MgBe7 (P-6m2); PET-OMAD-S (machine-learned potential); cell volume per atom: 9.6 Å^3/atom
LaNi2B2C (I4/mmm); r2SCAN meta-GGA; cell volume per atom: 11.6 Å^3/atom